Computed values

aqueous-phase scission of the yttrium–oxygen bond in YF$_{2}$(H$_{2}$O)-OY(OH)$_{2}$(H$_{2}$O) (a molecular model for Y$_{2}$O$_{3}$) by H$_{2}$O$_{2}$ (whose oxygen–oxygen bond stays intact), explicit solvation by 3 further H2O, 1 mol dm⁻³ etchant, mechanism in which the metal first coordinates the new ligand by PBE0-D3(BJ)/SMD//B3LYP-D4 (remark: this method missed its lab check; the metal has fewer neighbors than in many solids, so may react far more easily than its film; the metal may hold too few waters; ωB97M-V's barriers on metals are below measured ones; forms with a further bridge, which can be much lower, were left out) => effective activation Gibbs energy at 25 °C (maximum rise above the lowest preceding minimum, reactants included) 37.0 kJ/mol, log10(k$_{Eyring}$/s⁻¹) per bond at 25 °C with 1 mol/L etchant 6.3
NH$_{2}$O⁻-induced Si–Si bond breaking in water at a SiHF-Si edge position of the H-passivated Si10 cage mimicking Si(100), 3 additional explicit waters, etchant concentration 1 mol/L, associative mechanism, alternative to the lowest-energy path located by r2SCAN-D4/SMD//B3LYP-D4 (remark: this method missed its lab check; rough, as a constrained structure stands in for a saddle) => effective activation Gibbs energy at 25 °C (maximum rise above the lowest preceding minimum, reactants included) 63.0 kJ/mol
cleavage of the Si–As bond between SiF$_{3}$ and AsH$_{2}$ by OH⁻ (aq), cluster model of arsenic-doped Si, plus 3 explicit H2O, etchant conc. 1 M, proceeding associatively by r2SCAN-D4/SMD//B3LYP-D4 (remark: this method missed its lab check) => effective activation Gibbs energy at 25 °C (maximum rise above the lowest preceding minimum, reactants included) 39.3 kJ/mol, log10(k$_{Eyring}$/s⁻¹) per bond at 25 °C with 1 mol/L etchant 5.9
SiHF$_{2}$-SiH$_{3}$ silicon model cluster with its Si-Si bond oxidized by H$_{2}$O$_{2}$ + F⁻ in aqueous solution, +3 explicit H2O, [preassociated etchant] = 1 M, stepwise oxidation by ωB97M-V/C-PCM//B3LYP-D4 (remark: this method missed its lab check) => Gibbs energy of activation at 25 °C taken as the largest increase from the reactants or any preceding minimum on or off the reaction path 56.2 kJ/mol, log₁₀(k$_{TST}$/s⁻¹) per bond (25 °C, [preassociated etchant] = 1 M) 2.9
the aqueous cleavage of the Si-O bond of Si(OSiH3)(OH)F-OSiH3 (a cluster model of SiO2) by F⁻ with NH4⁺, 3 further explicit waters, etchant at 1 mol/L, its parts already together, an alternative to the lowest path found, associative path by PBE0-D3(BJ)/SMD//B3LYP-D4 (remark: this method missed its lab check) => effective activation Gibbs energy at 25 °C (maximum rise above the lowest preceding minimum, reactants included) 67.0 kJ/mol
the aqueous cleavage of the Ge-O bond of GeH3-OH by OH⁻, 3 further explicit waters, etchant at 1 mol/L, associative path by ωB97M-V/C-PCM//B3LYP-D4 (remark: this method missed its lab check) => effective activation Gibbs energy at 25 °C (maximum rise above the lowest preceding minimum, reactants included) 32.2 kJ/mol, log10(k$_{Eyring}$/s⁻¹) per bond at 25 °C with 1 mol/L etchant 7.2
aqueous Si-Ge scission with the HF/H$_{3}$O⁺ pair as the etchant (Si(OH)$_{3}$-GeH$_{3}$ cluster for SiGe), with 3 extra water molecules treated explicitly, 1 mol L⁻¹ preassembled etchant, via an associative pathway by ωB97M-V/SMD//B3LYP-D4 (remark: this method missed its lab check; ωB97M-V's barriers for Ge and SiGe are far above those from measured etch rates) => effective activation Gibbs energy at 25 °C (maximum rise above the lowest preceding minimum, reactants included) 73.0 kJ/mol, log₁₀(k$_{TST}$/s⁻¹) per bond (25 °C, [preassociated etchant] = 1 M) 0.0
reaction in water in which H$_{2}$O$_{2}$, acting with HCl, oxidizes the Ge–Si bond of Ge(SiH$_{3}$)$_{3}$-SiH$_{3}$ (a molecular model of SiGe), +3 explicit H2O, [preassociated etchant] = 1 M, one-step oxidation by r2SCAN-D4/SMD//B3LYP-D4 (remark: this method missed its lab check; ωB97M-V's barriers for Ge and SiGe are far above those from measured etch rates) => effective activation Gibbs energy at 25 °C (maximum rise above the lowest preceding minimum, reactants included) 86.2 kJ/mol, log₁₀(k$_{TST}$/s⁻¹) per bond (25 °C, [preassociated etchant] = 1 M) -2.3
the aqueous oxidation of the Ge-Si bond of Ge(OH)3-SiH3 (a cluster model of SiGe) by ClO⁻, 3 further explicit waters, etchant at 1 mol/L, multistep oxidation by LC-ωPBE-D3(BJ)/SMD//B3LYP-D4 (remark: this method missed its lab check; only the oxidant's O transfer was searched, and its Cl transfer may be much faster; ωB97M-V's barriers for Ge and SiGe are far above those from measured etch rates) => effective activation Gibbs energy at 25 °C (maximum rise above the lowest preceding minimum, reactants included) 41.7 kJ/mol, log10(k$_{Eyring}$/s⁻¹) per bond at 25 °C with 1 mol/L etchant 5.5
wet-etch step in which H$_{3}$PO$_{4}$ in water breaks the Ti-O bond of the TiO$_{2}$ cluster model Ti(OH)$_{3}$-OTi(OH)$_{3}$, no additional explicit H2O molecules, 1 mol/L etchant, path in which the incoming group first binds to the metal by r2SCAN-D4/SMD//B3LYP-D4 (remark: this method missed its lab check; the metal has fewer neighbors than in many solids, so may react far more easily than its film; the metal may hold too few waters; ωB97M-V's barriers on metals are below measured ones; forms with a further bridge, which can be much lower, were left out) => effective activation Gibbs energy at 25 °C (maximum rise above the lowest preceding minimum, reactants included) 57.8 kJ/mol, log10(k$_{Eyring}$/s⁻¹) per bond at 25 °C with 1 mol/L etchant 2.7
wet-etch step in which HF in water breaks the Zr-O bond of the ZrO$_{2}$ cluster model Zr(OH)$_{3}$-OZr(OH)$_{3}$, 1 additional explicit water molecule(s), 1 M etchant, pathway starting with coordination of the new group to the metal by ωB97M-V/SMD//B3LYP-D4 (remark: this method missed its lab check; rough, as its top isn't a saddle; the metal has fewer neighbors than in many solids, so may react far more easily than its film; the metal may hold too few waters; ωB97M-V's barriers on metals are below measured ones; forms with a further bridge, which can be much lower, were left out) => effective activation Gibbs energy at 25 °C (maximum rise above the lowest preceding minimum, reactants included) 56.5 kJ/mol, log10(k$_{Eyring}$/s⁻¹) per bond at 25 °C with 1 mol/L etchant 2.9
aqueous oxidation of the Si(OH)$_{2}$-Si back bond at an edge site of an H-capped Si10 cluster modelling silicon (100), by H$_{2}$O$_{2}$ with NH$_{3}$, +3 explicit H2O, [preassociated etchant] = 1 M, stepwise oxidation by LC-ωPBE-D3(BJ)/SMD//B3LYP-D4 (remark: this method missed its lab check) => effective activation Gibbs energy at 25 °C (maximum rise above the lowest preceding minimum, reactants included) 65.8 kJ/mol, log₁₀(k$_{TST}$/s⁻¹) per bond (25 °C, [preassociated etchant] = 1 M) 1.3
H$_{3}$O⁺ attack on SiH(OH)$_{2}$-SiH$_{3}$ (a molecular model of silicon) in water with hydrolysis of the Si–Si bond, 3 additional explicit waters, etchant concentration 1 mol/L, associative mechanism, alternative to the lowest-energy path located by PBE0-D3(BJ)/SMD//B3LYP-D4 (remark: this method missed its lab check; probably too high, as the hydronium must stay beside the bond) => effective activation Gibbs energy at 25 °C (maximum rise above the lowest preceding minimum, reactants included) 147.7 kJ/mol
cleavage of the In–P bond by aqueous OH⁻ in the In(OH)$_{2}$(H$_{2}$O)-PH$_{2}$ cluster model of InP, no further explicit waters, etchant at 1 mol/L, hydrolysis by DLPNO-CCSD(T)/CBS//B3LYP-D4 plus ωB97M-V/SMD solvation (remark: this method missed its lab check; the metal has fewer neighbors than in many solids, so may react far more easily than its film; the metal may hold too few waters; with so few waters the barrier may be far off; ωB97M-V's barriers on metals are below measured ones) => effective activation Gibbs energy at 25 °C (maximum rise above the lowest preceding minimum, reactants included) 106.0 kJ/mol, log10(k$_{Eyring}$/s⁻¹) per bond at 25 °C with 1 mol/L etchant -5.8
the aqueous cleavage of the Si-O bond of SiH2(GeH3)-OH (a cluster model of SiGe) by F⁻, 3 further explicit waters, etchant at 1 mol/L, associative path by ωB97M-V/SMD//B3LYP-D4 (remark: this method missed its lab check; rough, as its top isn't a saddle) => effective activation Gibbs energy at 25 °C (maximum rise above the lowest preceding minimum, reactants included) 82.8 kJ/mol, log10(k$_{Eyring}$/s⁻¹) per bond at 25 °C with 1 mol/L etchant -1.7, log k$_{2}$ (Eyring, per bond, k$_{2}$ in M⁻¹ s⁻¹, 25 °C, infinite dilution) -1.7
Si-Si bond cleavage in SiH$_{2}$(SiH$_{3}$)-SiH$_{3}$ (a cluster model of silicon) by HF$_{2}$⁻ in aqueous solution, plus 2 explicit H2O, etchant conc. 1 M, proceeding associatively by ωB97M-V/SMD//B3LYP-D4 (remark: this method missed its lab check) => effective activation Gibbs energy at 25 °C (maximum rise above the lowest preceding minimum, reactants included) 96.0 kJ/mol, log10(k$_{Eyring}$/s⁻¹) per bond at 25 °C with 1 mol/L etchant -4.0, log k$_{2}$ (Eyring, per bond, k$_{2}$ in M⁻¹ s⁻¹, 25 °C, infinite dilution) -4.0
SiF$_{2}$-Si + ClO⁻ reaction (aqueous Si-Si oxidation, Si(100) modeled as an edge of the H-terminated Si10 cage), 3 additional explicit water molecules, 1 M etchant, stepwise oxidation, alternative to the lowest pathway found by PBE0-D3(BJ)/SMD//B3LYP-D4 (remark: this method missed its lab check; rough, as a constrained structure stands in for a saddle; only the oxidant's O transfer was searched, and its Cl transfer may be much faster) => effective activation Gibbs energy at 25 °C (maximum rise above the lowest preceding minimum, reactants included) 44.2 kJ/mol
aqueous cleavage of the Si-O bond of Si(OH)3-OAs(OH)2 (a cluster model of arsenic-doped oxide) by H3PO4 with H3O⁺, with 3 extra water molecules treated explicitly, 1 mol L⁻¹ preassembled etchant, via an associative pathway by PBE0-D3(BJ)/SMD//B3LYP-D4 (remark: this method missed its lab check) => effective activation Gibbs energy at 25 °C (maximum rise above the lowest preceding minimum, reactants included) 52.3 kJ/mol, log₁₀(k$_{TST}$/s⁻¹) per bond (25 °C, [preassociated etchant] = 1 M) 3.6
aqueous cleavage of the Si-O bond of Si(OH)3-OH by water (helped by acetic acid), 3 additional explicit waters, etchant concentration 1 mol/L, associative mechanism, alternative to the lowest-energy path located by ωB97M-V/SMD//B3LYP-D4 (remark: this method missed its lab check) => effective activation Gibbs energy at 25 °C (maximum rise above the lowest preceding minimum, reactants included) 81.1 kJ/mol
the aqueous cleavage of the Zr-O bond of Zr(OH)3-OZr(OH)3 (a cluster model of ZrO2) by acid hydrolysis with H3O⁺, 1 further explicit water, etchant at 1 mol/L, hydrolysis by LC-ωPBE-D3(BJ)/SMD//B3LYP-D4 (remark: this method missed its lab check; a structure keeps a stray imaginary mode; the metal has fewer neighbors than in many solids, so may react far more easily than its film; the metal may hold too few waters; with so few waters the barrier may be far off; ωB97M-V's barriers on metals are below measured ones; forms with a further bridge, which can be much lower, were left out) => effective activation Gibbs energy at 25 °C (maximum rise above the lowest preceding minimum, reactants included) 50.7 kJ/mol, log10(k$_{Eyring}$/s⁻¹) per bond at 25 °C with 1 mol/L etchant 3.9
GeF$_{3}$-OSiH$_{3}$ + H$_{3}$O⁺ acid hydrolysis reaction (aqueous, Ge-O cleavage, SiGe oxide cluster model), 3 additional explicit waters, etchant concentration 1 mol/L, associative mechanism, alternative to the lowest-energy path located by r2SCAN-D4/SMD//B3LYP-D4 (remark: this method missed its lab check; rough, as a constrained structure stands in for a saddle; the vibrations don't confirm a saddle) => effective activation Gibbs energy at 25 °C (maximum rise above the lowest preceding minimum, reactants included) 50.0 kJ/mol
aqueous-phase oxidation of the Ge-Ge bond of GeH(OH)$_{2}$-GeH$_{3}$ (Ge cluster model) by H$_{2}$O$_{2}$ + HCl, +3 explicit H2O, [preassociated etchant] = 1 M, stepwise oxidation by LC-ωPBE-D3(BJ)/SMD//B3LYP-D4 (remark: this method missed its lab check; B3LYP-D4 and ωB97M-V disagree, so the saddle may be misplaced; ωB97M-V's barriers for Ge and SiGe are far above those from measured etch rates) => effective activation Gibbs energy at 25 °C (maximum rise above the lowest preceding minimum, reactants included) 168.1 kJ/mol, log₁₀(k$_{TST}$/s⁻¹) per bond (25 °C, [preassociated etchant] = 1 M) -16.6
the aqueous cleavage of the In-Sb bond of In(OH)2(H2O)-SbH2 (a cluster model of InSb) by water, 3 further explicit waters, in pure water, hydrolysis by ωB97M-V/SMD//B3LYP-D4 (remark: this method missed its lab check; B3LYP-D4 and ωB97M-V disagree, so the saddle may be misplaced; the metal has fewer neighbors than in many solids, so may react far more easily than its film; the metal may hold too few waters; ωB97M-V's barriers on metals are below measured ones) => effective activation Gibbs energy at 25 °C (maximum rise above the lowest preceding minimum, reactants included) 117.8 kJ/mol, log10 of the reaction rate per bond in 1/s from the Eyring equation for pure water at 25 °C -7.8
oxidation of the Si-H bond of SiF$_{3}$-H by H$_{2}$O$_{2}$ in aqueous HF, +3 explicit H2O, [preassociated etchant] = 1 M, stepwise oxidation by DLPNO-CCSD(T)/CBS//B3LYP-D4 plus ωB97M-V/SMD solvation (remark: this method missed its lab check) => effective activation Gibbs energy at 25 °C (maximum rise above the lowest preceding minimum, reactants included) 81.5 kJ/mol, log₁₀(k$_{TST}$/s⁻¹) per bond (25 °C, [preassociated etchant] = 1 M) -1.5
Si-O bond breaking by H2O, with assistance from NH$_{3}$, in the water-solvated Si(OSiH$_{3}$)$_{3}$-OH cluster model of SiO$_{2}$, plus 3 explicit H2O, etchant conc. 1 M, proceeding associatively by ωB97M-V/C-PCM//B3LYP-D4 (remark: this method missed its lab check) => effective activation Gibbs energy at 25 °C (maximum rise above the lowest preceding minimum, reactants included) 62.8 kJ/mol, log10(k$_{Eyring}$/s⁻¹) per bond at 25 °C with 1 mol/L etchant 1.8
cleavage of the Si–O bond by aqueous H$_{2}$PO$_{4}$⁻ in the Si(OSiH$_{3}$)$_{3}$-OSiH$_{3}$ cluster model of SiO$_{2}$, plus 3 explicit H2O, etchant conc. 1 M, proceeding associatively by ωB97M-V/C-PCM//B3LYP-D4 (remark: this method missed its lab check) => effective activation Gibbs energy at 25 °C (maximum rise above the lowest preceding minimum, reactants included) 63.0 kJ/mol, log10(k$_{Eyring}$/s⁻¹) per bond at 25 °C with 1 mol/L etchant 1.8
the aqueous cleavage of the Al-N bond of AlF2(H2O)-NHAl(OH)2(H2O) (a cluster model of AlN) by F⁻, 3 further explicit waters, etchant at 1 mol/L, a path on which the metal first binds the new group by ωB97M-V/SMD//B3LYP-D4 (remark: this method missed its lab check; the metal has fewer neighbors than in many solids, so may react far more easily than its film; the metal may hold too few waters; ωB97M-V's barriers on metals are below measured ones; forms with a further bridge, which can be much lower, were left out) => effective activation Gibbs energy at 25 °C (maximum rise above the lowest preceding minimum, reactants included) 49.7 kJ/mol, log10(k$_{Eyring}$/s⁻¹) per bond at 25 °C with 1 mol/L etchant 4.1
the aqueous cleavage of the B-O bond of [BF3-OSiH3]⁻ (a cluster model of borosilicate glass) by water, 3 further explicit waters, in pure water, direct path with no adduct by ωB97M-V/C-PCM//B3LYP-D4 (remark: this method missed its lab check) => effective activation Gibbs energy at 25 °C (maximum rise above the lowest preceding minimum, reactants included) 163.2 kJ/mol, log10 of the reaction rate per bond in 1/s from the Eyring equation for pure water at 25 °C -15.8
hydrolysis of the Ge-Ge bond in GeH$_{2}$(GeH$_{3}$)-GeH$_{3}$ (a cluster model of germanium) in aqueous solution, 1 M etchant, no further explicit water, direct path not via an adduct by PBE0-D3(BJ)/SMD//B3LYP-D4 (remark: this method missed its lab check; ωB97M-V's barriers for Ge and SiGe are far above those from measured etch rates) => effective activation Gibbs energy at 25 °C (maximum rise above the lowest preceding minimum, reactants included) 195.7 kJ/mol, log10 of the reaction rate per bond in 1/s from the Eyring equation for pure water at 25 °C -21.5
the aqueous oxidation of the Si-Si bond of SiH(SiH3)2-SiH3 (a cluster model of silicon) by H2O2 with H3O⁺, 3 further explicit waters, etchant at 1 mol/L, its parts already together, one-step oxidation by r2SCAN-D4/SMD//B3LYP-D4 (remark: this method missed its lab check; another saddle is lower in this method) => effective activation Gibbs energy at 25 °C (maximum rise above the lowest preceding minimum, reactants included) 106.0 kJ/mol, log₁₀(k$_{TST}$/s⁻¹) per bond (25 °C, [preassociated etchant] = 1 M) -5.8
Hf–O bond cleavage in the hafnium silicate cluster model Hf(OSiH$_{3}$)$_{2}$(OH)–OSiH$_{3}$ by aqueous H$_{2}$O$_{2}$ with the reagent's O–O bond left intact, explicit solvation by 3 further H2O, 1 mol dm⁻³ etchant, mechanism in which the metal first coordinates the new ligand by ωB97M-V/SMD//B3LYP-D4 (remark: this method missed its lab check; the metal has fewer neighbors than in many solids, so may react far more easily than its film; the metal may hold too few waters; ωB97M-V's barriers on metals are below measured ones; forms with a further bridge, which can be much lower, were left out) => effective activation Gibbs energy at 25 °C (maximum rise above the lowest preceding minimum, reactants included) 56.1 kJ/mol, log10(k$_{Eyring}$/s⁻¹) per bond at 25 °C with 1 mol/L etchant 3.0
aqueous cleavage of the Ge-Ge bond of GeH2-Ge on an edge of a ten-atom cage cut from germanium and capped with H, as on a (100) face (a cluster model of germanium) by water, 3 additional explicit water molecules, pure water, direct pathway without an adduct, not the lowest path found by r2SCAN-D4/SMD//B3LYP-D4 (remark: this method missed its lab check; rough, as a constrained structure stands in for a saddle; ωB97M-V's barriers for Ge and SiGe are far above those from measured etch rates) => effective activation Gibbs energy at 25 °C (maximum rise above the lowest preceding minimum, reactants included) 163.7 kJ/mol